Calculated properties

Task: estimate the HSE06 hybrid DFT result for TiAg2S3 (space group Cc).
Answer: mean interatomic distance between titanium and its 4 nearest neighbouring atoms 2.280 angstrom